CaMo3Se4 in P-1, (11-1)-oriented surface by DFT-r2SCAN => specific surface energy 0.53 J/m^2
HfNbMoN3 in R3, (10-11) surface by DFT-r2SCAN => specific surface energy 2.87 J/m^2
Sr2PtO4 in P-62m, (11-21)-oriented surface by DFT-r2SCAN (remark: may be polar) => specific surface energy 1.21 J/m^2
Zr5Pt2In4 in Cmmm, (010) surface by DFT-r2SCAN => specific surface energy 1.20 J/m^2